First-principles data

[HSE06] Y2CrN [R-3m, no. 166]: theoretical band gap = 0.00 eV